Computed values

According to harmonic transition-state theory on rev-vdW-DF2, *RuO(C$_{6}$H$_{6}$) → *Ru(C$_{6}$H$_{6}$) + *O over Ru(0001) (remark: this method missed its lab check on barriers; an adsorbate's ring lies on the surface, and has nearly left its metal) has a decadic logarithm of the forward rate coefficient in s⁻¹ at 200 °C of 9.7, a decadic logarithm of the forward rate coefficient in s⁻¹ at 300 °C of 10.4 and a decadic logarithm of the forward rate coefficient in s⁻¹ at 400 °C of 10.9.
At the harmonic transition-state theory on optB88-vdW//rev-vdW-DF2 level, the reaction Ir(MeCp)(cod)* → Ir(MeCp)* + cod* on Ir(100) (cod: 1,5-cyclooctadiene) (remark: the same calculation in rev-vdW-DF2 missed its lab check on barriers; the path may rise further; only an estimate, as no saddle converged) shows a decadic logarithm of the forward rate coefficient in s⁻¹ at 200 °C of -2.1, a decadic logarithm of the forward rate coefficient in s⁻¹ at 300 °C of 0.6, a decadic logarithm of the forward rate coefficient in s⁻¹ at 400 °C of 2.5, a log10 of the reverse rate constant in s⁻¹ at 300 °C, per site at unit coverages of -30.1 and a log₁₀ of the surface reaction probability per collision from the gas phase at 300 °C of -2.5.